formula & case & theory & remark & energy difference ΔE with respect to the AbA BcB stacking order [meV per unit cell] & interlayer spacing d (between the facing atomic planes) [Å] \\
\hline
two WSSe layers in AbA AbA stacking, the top one Se-W-S and the bottom one S-W-Se from below & under -2% biaxial strain, stacking listed bottom to top, anions in uppercase & rev-vdW-DF2 & not checked against measurements; sensitive to the choice of valence shells & 60.71 & 3.797 \\